{"formula": "Y3SeP2", "sg": "Immm", "xc": "PBEsol+U+SOC", "density of states within about 0.2 eV of the Fermi level [states/eV per atom]": 0.250}